Computed values

1. Cl-terminated Ge(110), neutral Al atom on Ge's site, 1.36 nm² simulation cell: HSE06-D3(BJ)//r2SCAN+rVV10 (remark: r2SCAN+rVV10 missed its lab check; includes the strain of a crowded layer; its electronic state is in doubt) segregation energy from the sixth atomic layer to the top atomic layer, negative if favourable -0.60 eV
2. ZrSiO4 (zirconium silicate) (space group I41/amd), platinum in an interstitial position: DD-RSH-CAM (remark: a lower state may be missing; a charge may not be stable; this method missed its lab check on levels) emission FWHM at 300 K for electron capture in charge state +2 0.92 eV
3. S diffusion along the Σ19 (331)[1-10] symmetric tilt grain boundary in fcc Cu: RPBE (remark: the same calculation in r2SCAN missed its lab check) total activation energy for diffusion along [1-10] 0.39 eV, total activation energy for diffusion along [11-6] 0.84 eV, activation energy in the easiest direction minus the bulk value -0.89 eV, activation energy in the easiest direction minus the bulk value, plus the segregation energy -1.45 eV
4. tetragonal PbTiO3 (space group P4mm), Pt on Ti's site: r2SCAN with HSE06 band edges 0–0 transition energy for hole capture starting from charge state -2 1.62 eV, structural relaxation energy after a defect of charge -2 captures a hole 1.00 eV, mean phonon energy Eph for capture of a hole by the -2 charge state 47 meV, lower bound to the Huang-Rhys S factor for hole capture at a centre in charge state -2 21.0, classical barrier for nonradiative hole capture in charge state -2 0.10 eV, full width at half maximum of the emission band at 300 K for hole capture at charge -2 0.60 eV
5. HfO2 (hafnium oxide) (space group Pca21), indium-for-hafnium substitution, charge -2, spin 1/2, about C1 symmetry, nucleus: O with 3 Hf at 2.05 to 2.14 Å, 2.55 Å from the atom with the most spin: hybrid DFT (HSE06) (remark: this charge is never the stable one; the electron may be partly the host's own) p-orbital spin population in the atom's PAW sphere 0.017 electrons
6. dissociation of [Ru(H2PO4)2(H2O)4]⁺ into [Ru(H2PO4)2(OH)(H2O)3] and H⁺ in aqueous solution, ligand, in any protonation state: phosphate: r2SCAN-D4/SMD//B3LYP-D4 with no outer waters and a literature proton hydration energy (remark: the same calculation in ωB97M-V/SMD missed its lab check; the method's mean absolute error on like measurements is 4.0 log units) acid dissociation exponent at 25 °C 0.2
7. Ga-Zn-O in the amorphous phase (Ga:Zn at. ratio 1:5), O atom (bonded to 1 Ga and 3 Zn; 3.31 Å from the defect) at an O vacancy with one H 2.4 Å away (charge -1; as H on metal; the missing O was bonded to 4 Zn; the metals nearest to the vacant site are Zn at 1.6 Å, Zn at 1.6 Å, Zn at 1.8 Å, Zn at 2.3 Å and Zn at 3.2 Å): HSE06 on r2SCAN geometries (remark: such values missed their lab check; a learned potential made the glass; the structure isn't a minimum in HSE06; it may ionize in a larger cell; metals trap two of the electrons, and in HSE06 such forms are almost never as stable as charge +1) ¹⁷O quadrupolar coupling constant C_Q 2.79 MHz
8. baddeleyite (zirconia), lanthanum-titanium pair (La_Zr–Ti_Zr), charge state -1: DFT (r2SCAN) (remark: such values missed their lab check) ΔEB(O 1s) w.r.t. perfect bulk (initial-state approx., 1 atom, 0.9 Å from defect center) 0.08 eV, ΔEB(O 1s) w.r.t. perfect bulk (initial-state approx., 1 atom, 2.1 Å from defect center) 0.11 eV, ΔEB(O 1s) w.r.t. perfect bulk (initial-state approx., 1 atom, 2.4 Å from defect center) 0.21 eV, ΔEB(O 1s) w.r.t. perfect bulk (initial-state approx., 1 atom, 2.6 Å from defect center) -0.28 eV, ΔEB(O 1s) relative to the perfect crystal (initial state, mean of 2 atoms 3.1 Å from the defect centre) -0.21 eV, initial-state O 1s BE shift vs. pristine bulk (one atom at 3.2 Å from the defect center, lower-valued of 2 distinct environments there) -0.48 eV
9. low-density amorphous SiO2, one CO2 molecule, at the limiting aperture of a single model cell, centered 2.91 Å from the closest atom of the undeformed glass, with a nearest contact of 2.93 Å from diffusant O to network O: r2SCAN on r2SCAN+rVV10 geometries (remark: not checked against measurements; the glass is a bond-switching model; one of the path's saddles is unconfirmed, so the barrier may be too low; the top is approximate, as no saddle converged) activation energy of permeability (peak of the lowest-barrier path across the glass, gas-phase reference) -0.08 eV, diffusion barrier (highest point on the lowest-barrier path through the glass, relative to the lowest-energy site) 0.11 eV
10. TiN(111)/Hf0.5Zr0.5O2 (orthorhombic)/TiN(111) + 5.6 O/nm², O atom (bonded to 2 Hf at 2.03 to 2.16 Å and 1 Zr at 2.05 Å; 2.9 Å from the defect's centre; 4.2 Å into the orthorhombic Hf0.5Zr0.5O2 from the electrode's outer plane that the polarization points away from) at Al on Zr's site (3.1 Å into the orthorhombic Hf0.5Zr0.5O2 from the electrode's outer plane that the polarization points away from) in a stack: PBEsol ΔSCF on r2SCAN geometries (remark: atoms' shifts narrowly missed their lab check; one small model of the interface; the oxide has a head-to-head domain wall; the shift's zero is unsure by a few tenths of an eV) ΔBE O 1s vs. the mean reference line at 3 to 5.5 Å from the metal in pristine o-Hf0.5Zr0.5O2 -0.55 eV, initial-state part of the O 1s shift (relative to the mean line 3 to 5.5 Å from the metal in the orthorhombic Hf0.5Zr0.5O2 without the defect) -0.64 eV, final-state (screening) part of the O 1s shift (relative to the mean line 3 to 5.5 Å from the metal in the orthorhombic Hf0.5Zr0.5O2 without the defect) 0.09 eV
11. reaction SiH2(SiH3)-SiH3 + HF2⁻ (Si-Si cleavage, aqueous, Si cluster model), with 4 extra explicit water molecules and 1 M etchant, via an associative route: PBE0-D3(BJ)/SMD//B3LYP-D4 (remark: this method missed its lab check) effective activation Gibbs energy at 25 °C (maximum rise above the lowest preceding minimum, reactants included) 109.2 kJ/mol, log10 k (Eyring, per bond, k in s⁻¹, 25 °C, 1 M etchant) -6.3
12. Si–N bond rupture upon HF attack on the silicon nitride model compound Si(OH)3-NHSiH3 in aqueous media, with 4 extra explicit water molecules and 1 M etchant, via an associative route: r2SCAN-D4/SMD//B3LYP-D4 (remark: this method missed its lab check; ωB97M-V's Si-N barriers are far below those from measured etch rates) effective activation Gibbs energy at 25 °C (maximum rise above the lowest preceding minimum, reactants included) 43.8 kJ/mol, log10 k (Eyring, per bond, k in s⁻¹, 25 °C, 1 M etchant) 5.1